Relaxed structures from a DFT study of interstitial H in amorphous In-Si oxide (In:Si = 5:1)

They can include metastable forms and reference structures, such as a clean host or a free molecule. Learned potentials proposed many of the starting structures, and made any amorphous part.

A periodic cell (HIn50O95Si10, charge -1), relaxed in r2SCAN:
156
Lattice="12.8257 0 0 0 12.8257 0 0 0 12.8257" pbc="T T T"
O 8.314 12.396 0.005
O 4.994 0.652 0.052
Si 4.164 2.001 0.141
In 10.017 5.577 0.222
O 8.099 6.385 0.207
O 12.484 3.619 0.277
O 4.507 7.867 0.316
In 3.2 9.812 0.306
In 6.594 4.918 0.41
In 10.318 12.344 0.629
O 2.64 1.786 0.679
O 10.788 1.486 0.783
In 12.608 8.014 0.764
In 6.976 11.048 0.78
O 4.891 3.208 1.047
O 0.479 6.068 1.191
O 10.563 7.598 1.301
O 2.316 11.504 1.259
O 3.014 5.138 1.379
In 8.255 8.009 1.633
O 0.51 0.708 1.912
O 7.679 4.23 2.121
Si 4.141 4.252 2.096
O 10.401 4.524 2.119
In 11.845 2.557 2.173
O 0.213 9.355 2.308
O 8.356 10.039 2.262
O 5.73 11.206 2.319
O 3.419 9.396 2.41
In 0.275 11.5 2.386
O 5.321 5.35 2.494
O 11.005 11.675 2.474
In 4.511 7.551 2.559
O 6.418 8.149 2.625
In 2.119 1.785 2.782
O 0.775 3.403 2.878
Si 9.013 4.825 2.891
In 1.394 5.352 2.987
O 8.871 6.46 3.021
In 3.781 11.53 2.982
O 3.946 0.738 3.283
O 3.606 3.482 3.385
O 2.684 7.007 3.432
In 10.835 7.259 3.418
In 1.748 9.053 3.658
In 9.644 10.832 3.736
O 12.74 6.667 3.831
In 6.545 9.898 3.794
O 10.853 1.989 3.863
In 6.59 4.523 4.041
O 1.691 11.326 4.03
O 8.699 4.304 4.396
O 10.285 8.976 4.43
O 4.686 10.486 4.674
O 7.775 11.316 4.658
O 2.008 1.527 4.886
In 4.304 1.918 4.974
O 4.843 7.495 5.045
O 1.697 5.061 5.245
O 6.058 3.009 5.253
O 7.418 8.284 5.281
Si 11.206 2.277 5.376
O 10.512 6.314 5.436
O 12.28 3.497 5.581
In 2.905 6.787 5.572
O 1.838 8.612 5.638
O 10.163 11.752 5.614
In 12.509 5.671 5.686
O 6.569 5.733 5.842
Si 6.229 7.359 5.882
In 1.527 12.583 5.908
O 11.899 0.891 6.032
O 9.902 2.731 6.247
In 1.497 3.119 6.186
In 9.45 8.273 6.191
In 9.315 4.876 6.371
O 12.738 11.282 6.413
In 4.56 11.358 6.447
Si 11.411 12.221 6.499
O 4.77 0.618 6.641
O 3.688 3.293 6.602
In 8.208 11.727 6.585
In 5.777 3.988 7.141
In 0.513 9.084 7.108
O 2.646 11.266 7.131
O 0.244 6.844 7.278
O 11.284 8.854 7.438
O 8.684 9.837 7.449
O 1.611 1.348 7.471
O 3.214 6.4 7.543
O 6.107 7.813 7.474
O 9.145 6.741 7.647
O 6.26 11.223 7.628
O 7.899 4.04 7.676
O 8.046 0.566 7.808
O 0.573 3.985 8.006
O 10.835 12.198 8.032
In 9.137 2.307 8.123
In 3.393 1.971 8.286
O 10.922 4.763 8.251
In 6.019 0.493 8.441
O 11.297 2.15 8.61
In 11.27 6.894 8.676
In 6.952 9.551 8.735
O 5.44 2.565 8.767
Si 11.991 3.64 8.778
In 1.69 5.655 8.771
In 10.372 10.179 8.819
O 5.67 5.415 8.903
In 4.511 7.277 8.857
In 7.679 6.128 8.972
O 1.453 9.513 8.958
H 0.832 12.581 8.994
In 2.276 11.449 9.212
O 3.904 0.088 9.331
O 2.877 3.843 9.454
In 12.045 0.298 9.596
O 5.033 9.124 9.733
O 0.191 6.654 9.84
O 10.367 8.33 9.948
O 8.569 10.701 9.991
O 8.578 2.242 10.136
O 7.394 7.934 10.156
O 11.858 10.998 10.19
O 8.686 5.015 10.309
O 2.964 6.914 10.263
O 6.489 12.683 10.342
O 12.366 3.622 10.371
In 5.045 3.965 10.399
In 1.225 8.256 10.578
In 8.484 12.775 10.765
O 10.516 0.506 11.022
In 1.674 3.079 11.012
Si 8.408 3.608 11.024
O 0.582 1.303 11.259
In 9.012 9.006 11.285
O 2.598 11.451 11.349
In 4.659 12.252 11.251
O 3.832 2.6 11.482
O 6.895 3.55 11.644
In 5.802 8.531 11.636
Si 11.812 10.537 11.74
In 11.264 2.386 11.814
O 12.503 9.086 11.811
O 1.524 4.992 11.867
O 5.049 5.481 11.894
O 11.743 5.991 12.069
O 9.552 3.628 12.198
O 10.307 10.391 12.34
O 5.14 10.501 12.341
In 3.169 6.342 12.369
O 1.913 8.156 12.605
Si 0.125 5.123 12.72
O 7.529 9.136 12.697
In 1.441 0.066 12.75
O 12.478 11.636 12.758

A periodic cell (HIn50O95Si10, charge -1), relaxed in HSE06:
156
Lattice="12.8257 0 0 0 12.8257 0 0 0 12.8257" pbc="T T T"
O 5.02 0.686 0.016
O 8.336 12.372 0.022
Si 4.166 2.012 0.139
In 10.018 5.556 0.23
O 8.104 6.356 0.227
O 12.459 3.642 0.289
O 4.525 7.86 0.305
In 3.22 9.808 0.316
In 6.596 4.894 0.392
In 10.337 12.339 0.646
O 2.664 1.753 0.699
O 10.816 1.475 0.787
In 12.597 8.028 0.78
In 7.002 11.026 0.795
O 4.886 3.219 1.047
O 0.492 6.094 1.169
O 2.336 11.495 1.249
O 10.574 7.586 1.326
O 3.018 5.156 1.384
In 8.235 7.989 1.634
O 0.531 0.693 1.924
O 7.643 4.229 2.124
Si 4.135 4.258 2.098
O 10.358 4.514 2.109
In 11.862 2.549 2.176
O 0.254 9.358 2.308
O 8.364 10.009 2.264
O 5.748 11.205 2.314
O 3.445 9.398 2.412
In 0.29 11.496 2.39
O 5.304 5.351 2.52
O 11.014 11.648 2.478
In 4.505 7.542 2.551
O 6.404 8.154 2.63
In 2.128 1.785 2.79
O 0.788 3.406 2.852
Si 8.979 4.822 2.884
In 1.386 5.36 2.977
O 8.854 6.456 3.017
In 3.804 11.538 2.973
O 3.94 0.73 3.311
O 3.603 3.47 3.373
O 2.676 7.019 3.433
In 10.81 7.234 3.43
In 1.784 9.086 3.662
In 9.656 10.799 3.736
O 12.696 6.598 3.816
In 6.54 9.895 3.795
O 10.867 2.016 3.865
In 6.568 4.519 4.045
O 1.706 11.326 4.022
O 8.667 4.317 4.393
O 10.27 8.947 4.442
O 4.704 10.52 4.676
O 7.798 11.278 4.657
O 2.002 1.53 4.89
In 4.304 1.913 4.983
O 4.819 7.508 5.07
O 1.697 5.066 5.248
O 6.042 3.011 5.25
O 7.403 8.266 5.295
Si 11.214 2.291 5.38
O 10.504 6.299 5.448
O 12.301 3.495 5.588
In 2.887 6.793 5.572
O 1.794 8.599 5.628
O 10.169 11.736 5.614
In 12.504 5.661 5.684
O 6.522 5.724 5.84
Si 6.209 7.352 5.891
In 1.535 12.589 5.91
O 11.876 0.899 6.035
O 9.919 2.763 6.248
In 1.507 3.122 6.193
In 9.435 8.265 6.202
In 9.3 4.879 6.364
O 12.748 11.304 6.405
In 4.571 11.373 6.45
Si 11.412 12.223 6.495
O 4.793 0.62 6.639
O 3.693 3.284 6.605
In 8.212 11.716 6.575
In 5.786 3.974 7.141
In 0.507 9.06 7.125
O 2.666 11.297 7.137
O 0.215 6.837 7.271
O 11.284 8.859 7.446
O 1.633 1.352 7.462
O 6.098 7.802 7.483
O 8.682 9.836 7.453
O 3.176 6.436 7.55
O 9.125 6.735 7.644
O 6.264 11.214 7.625
O 8.031 0.58 7.743
O 7.897 4.028 7.652
O 0.569 3.987 8.017
O 10.844 12.189 8.03
In 9.13 2.302 8.104
In 3.404 1.968 8.283
O 10.93 4.782 8.281
In 6.034 0.496 8.437
O 11.283 2.161 8.617
In 11.273 6.898 8.685
In 6.947 9.54 8.721
O 5.438 2.567 8.765
Si 11.986 3.645 8.788
In 1.681 5.655 8.775
In 10.374 10.179 8.818
O 5.671 5.41 8.904
In 4.503 7.26 8.857
In 7.67 6.144 8.977
O 1.448 9.536 8.962
H 0.826 12.617 9.005
In 2.273 11.477 9.209
O 3.921 0.097 9.324
O 2.871 3.831 9.45
In 12.024 0.299 9.6
O 5.045 9.093 9.732
O 0.204 6.685 9.827
O 10.36 8.336 9.943
O 8.583 10.714 9.988
O 8.563 2.233 10.111
O 7.404 7.951 10.151
O 11.851 11 10.196
O 8.653 5.003 10.29
O 2.965 6.904 10.263
O 6.505 12.679 10.33
O 12.37 3.609 10.377
In 5.037 3.959 10.396
In 1.24 8.269 10.577
In 8.485 12.768 10.793
O 10.508 0.525 11.018
In 1.667 3.084 11.002
Si 8.401 3.595 11.002
In 4.671 12.266 11.246
O 0.59 1.315 11.283
In 9.013 9.031 11.271
O 2.614 11.496 11.329
O 3.809 2.626 11.496
O 6.893 3.537 11.633
In 5.805 8.555 11.633
Si 11.818 10.538 11.743
In 11.271 2.389 11.825
O 12.519 9.093 11.827
O 1.519 4.986 11.873
O 5.041 5.454 11.901
O 11.728 5.986 12.071
O 9.553 3.621 12.165
O 10.316 10.389 12.342
O 5.142 10.51 12.337
In 3.175 6.344 12.36
O 1.946 8.181 12.579
Si 0.119 5.134 12.716
O 7.537 9.127 12.69
In 1.453 0.062 12.751
O 12.481 11.64 12.756

A periodic cell (HIn50O95Si10, charge -1), relaxed in r2SCAN:
156
Lattice="12.8257 0 0 0 12.8257 0 0 0 12.8257" pbc="T T T"
Si 4.242 1.839 0.174
In 9.986 5.635 0.232
O 8.034 6.396 0.196
O 12.429 3.635 0.325
O 4.492 7.71 0.437
In 3.218 9.603 0.375
In 6.535 4.936 0.461
In 12.524 7.957 0.519
In 10.276 12.337 0.502
In 6.851 11.098 0.736
O 10.72 1.47 0.779
O 2.802 1.538 0.868
O 4.956 3.062 1.09
O 10.501 7.637 1.194
O 2.351 11.365 1.169
O 0.44 6.068 1.262
O 2.923 4.852 1.448
In 8.172 8.049 1.561
O 0.487 0.61 1.844
Si 4.108 4.029 2.149
O 0.086 9.201 2.134
In 0.223 11.344 2.149
In 11.83 2.425 2.2
O 7.601 4.42 2.21
O 10.346 4.641 2.16
O 8.295 10.072 2.221
O 5.668 11.256 2.344
O 10.973 11.633 2.324
O 3.302 9.213 2.452
O 5.159 5.225 2.616
In 4.504 7.471 2.677
O 6.418 8.094 2.703
In 2.006 1.617 2.881
O 0.726 3.327 2.928
Si 8.971 4.983 2.931
In 1.368 5.287 3
In 3.691 11.268 2.991
O 8.898 6.627 3.056
In 10.89 7.408 3.313
O 3.62 3.094 3.378
O 2.693 6.858 3.528
In 1.518 8.732 3.573
In 9.644 10.918 3.675
O 10.697 2.013 3.85
In 6.606 9.926 3.773
O 1.534 10.987 3.791
O 12.807 6.871 3.875
O 3.462 0.304 3.997
In 6.537 4.87 4.187
O 8.62 4.489 4.447
O 10.331 9.08 4.389
O 7.814 11.42 4.594
O 4.723 10.308 4.67
O 1.133 1.316 4.797
In 4.391 1.907 5.071
O 4.889 7.32 5.07
O 1.655 4.978 5.167
Si 11.018 2.386 5.353
O 5.662 3.515 5.427
O 7.391 8.46 5.394
In 1.649 12.274 5.42
O 12.034 3.681 5.498
O 10.553 6.449 5.453
O 10.239 11.872 5.543
O 2.023 8.746 5.578
In 12.524 5.799 5.713
In 2.867 6.759 5.724
In 1.192 3.056 5.884
Si 6.219 7.51 5.996
O 6.803 5.95 6.072
In 9.522 8.35 6.149
O 11.714 1.118 6.161
O 9.718 2.868 6.208
O 5.419 0.643 6.319
In 4.765 11.495 6.261
In 9.297 5.028 6.397
O 12.785 11.418 6.354
In 8.305 11.892 6.51
Si 11.466 12.366 6.463
O 3.061 2.521 6.573
O 2.825 11.537 6.947
O 0.927 6.815 7.047
In 0.685 9.049 7.079
In 5.85 4.277 7.339
O 8.896 9.966 7.357
O 3.639 5.967 7.524
O 5.935 8.063 7.538
O 11.485 8.754 7.481
O 6.441 11.328 7.468
O 9.197 6.869 7.708
O 7.968 4.192 7.811
O 8.168 0.628 7.9
O 0.624 3.822 7.915
O 10.937 12.255 8.013
In 9.153 2.417 8.139
O 11.068 4.904 8.171
In 6.06 0.636 8.345
In 3.088 1.927 8.517
O 11.247 2.275 8.607
In 7.113 9.722 8.592
O 1.24 0.661 8.686
O 5.287 2.685 8.667
In 1.787 5.554 8.658
Si 12.033 3.704 8.751
In 11.14 6.968 8.831
In 10.527 10.273 8.756
O 1.683 9.605 8.864
In 2.256 11.669 9.014
O 4.035 0.145 9.101
In 7.803 6.24 9.117
In 4.604 7.133 9.069
O 5.857 5.417 9.155
H 4.524 9.857 9.294
In 12.146 0.467 9.524
O 2.817 3.783 9.542
O 0.199 6.71 9.597
O 5.285 10.241 9.749
O 8.664 10.861 9.869
O 7.44 8.153 10.01
O 10.375 8.507 9.984
O 12.132 11.145 10.076
O 8.662 2.371 10.165
O 2.846 6.752 10.184
O 6.506 0.114 10.289
O 12.397 3.691 10.346
O 8.892 5.143 10.413
In 1.302 8.248 10.427
In 5.068 3.825 10.482
In 8.504 0.065 10.649
O 10.562 0.534 10.971
In 1.622 3.087 11.122
Si 8.499 3.714 11.069
O 2.611 11.691 11.134
In 4.739 12.113 11.071
In 8.951 9.245 11.241
O 0.506 1.37 11.412
In 5.691 8.504 11.508
O 3.776 2.482 11.558
O 6.97 3.659 11.639
O 12.583 9.12 11.615
Si 11.957 10.604 11.6
In 11.272 2.387 11.831
O 1.49 4.994 11.935
O 4.913 5.269 11.996
O 11.781 6.057 12.095
O 10.429 10.486 12.163
O 9.598 3.667 12.276
In 3.145 6.266 12.426
O 5.036 10.42 12.399
O 1.896 8.067 12.498
O 7.438 9.173 12.623
In 1.562 0.018 12.683
O 12.604 11.603 12.71
O 8.281 12.314 12.7
O 5.106 0.526 12.778
Si 0.104 5.123 12.793

A periodic cell (HIn50O95Si10, charge -1), relaxed in HSE06:
156
Lattice="12.8257 0 0 0 12.8257 0 0 0 12.8257" pbc="T T T"
Si 4.239 1.862 0.171
In 9.993 5.617 0.24
O 8.045 6.367 0.218
O 12.393 3.648 0.339
In 6.551 4.906 0.433
In 3.238 9.589 0.397
O 4.479 7.696 0.456
In 12.52 7.957 0.544
In 10.271 12.324 0.54
In 6.872 11.051 0.741
O 10.747 1.448 0.772
O 2.816 1.524 0.873
O 4.951 3.08 1.099
O 10.513 7.62 1.222
O 2.368 11.361 1.154
O 0.454 6.076 1.251
O 2.941 4.876 1.47
In 8.149 8.029 1.562
O 0.511 0.606 1.868
O 0.13 9.215 2.127
In 0.242 11.345 2.139
In 11.884 2.374 2.188
Si 4.112 4.042 2.17
O 7.564 4.406 2.209
O 10.298 4.663 2.152
O 8.304 10.044 2.209
O 5.683 11.253 2.329
O 10.986 11.613 2.339
O 3.326 9.233 2.468
O 5.146 5.23 2.676
In 4.495 7.467 2.684
O 6.392 8.123 2.69
In 2.031 1.625 2.888
O 0.753 3.328 2.901
Si 8.927 4.986 2.921
In 1.368 5.298 2.994
In 3.713 11.291 2.979
O 8.852 6.626 3.058
In 10.851 7.363 3.328
O 3.635 3.094 3.388
O 2.672 6.889 3.53
In 1.54 8.766 3.571
In 9.655 10.875 3.671
O 10.736 2.035 3.83
O 12.77 6.83 3.846
In 6.593 9.924 3.773
O 1.553 11.013 3.779
O 3.481 0.32 3.966
In 6.522 4.816 4.203
O 8.598 4.494 4.441
O 10.303 9.04 4.396
O 7.834 11.379 4.578
O 4.733 10.355 4.665
O 1.199 1.341 4.828
In 4.379 1.89 5.084
O 4.852 7.361 5.101
O 1.667 4.998 5.161
Si 11.051 2.388 5.337
O 5.697 3.449 5.445
O 7.371 8.428 5.402
In 1.635 12.273 5.416
O 12.072 3.674 5.498
O 10.542 6.433 5.457
O 10.233 11.856 5.538
O 1.963 8.747 5.582
In 12.518 5.795 5.68
In 2.841 6.791 5.727
In 1.226 3.086 5.899
Si 6.192 7.492 6.013
O 11.716 1.103 6.131
O 6.737 5.92 6.064
O 9.759 2.878 6.191
In 9.485 8.341 6.154
O 5.376 0.629 6.345
O 12.779 11.42 6.325
In 4.749 11.488 6.282
In 9.319 5.012 6.389
Si 11.462 12.357 6.446
In 8.301 11.873 6.486
O 3.08 2.547 6.591
O 2.814 11.557 6.947
O 0.848 6.816 7.038
In 0.663 9.017 7.111
In 5.949 4.195 7.343
O 8.887 9.963 7.36
O 6.446 11.315 7.443
O 11.466 8.768 7.488
O 3.533 6.101 7.568
O 5.951 8.034 7.563
O 9.186 6.858 7.699
O 8.148 0.647 7.805
O 8.014 4.161 7.783
O 0.622 3.856 7.921
O 10.954 12.25 8.002
In 9.182 2.385 8.112
O 11.066 4.917 8.198
In 6.074 0.621 8.343
In 3.108 1.926 8.517
O 11.264 2.282 8.59
In 7.103 9.727 8.587
O 1.247 0.658 8.719
O 5.311 2.672 8.685
In 1.756 5.587 8.667
Si 12.034 3.716 8.753
In 11.134 6.987 8.819
In 10.518 10.281 8.754
O 1.657 9.618 8.88
In 2.27 11.677 9.016
O 4.047 0.158 9.101
O 5.851 5.401 9.106
In 7.777 6.281 9.104
In 4.591 7.125 9.109
H 4.537 9.828 9.373
In 12.146 0.465 9.517
O 2.813 3.772 9.527
O 0.189 6.754 9.593
O 5.3 10.29 9.729
O 8.68 10.88 9.869
O 7.466 8.182 9.994
O 10.373 8.519 9.981
O 8.644 2.369 10.125
O 12.109 11.15 10.09
O 2.819 6.738 10.219
O 6.532 0.089 10.273
O 12.4 3.68 10.345
O 8.83 5.148 10.384
In 1.298 8.259 10.45
In 5.064 3.832 10.474
In 8.512 0.062 10.688
O 10.561 0.569 10.94
Si 8.488 3.709 11.029
In 1.623 3.092 11.103
O 2.635 11.723 11.121
In 4.755 12.119 11.074
In 8.954 9.267 11.228
O 0.523 1.385 11.436
In 5.683 8.498 11.495
O 3.766 2.526 11.572
O 6.968 3.637 11.623
O 12.578 9.126 11.646
Si 11.953 10.61 11.614
In 11.279 2.386 11.834
O 1.492 4.97 11.96
O 4.926 5.27 11.992
O 11.777 6.054 12.108
O 9.604 3.671 12.22
O 10.427 10.5 12.177
In 3.147 6.268 12.417
O 5.042 10.409 12.392
O 1.91 8.088 12.495
O 7.445 9.148 12.607
In 1.582 0.015 12.675
O 5.112 0.565 12.742
O 12.611 11.611 12.713
O 8.288 12.297 12.723
Si 0.101 5.121 12.799
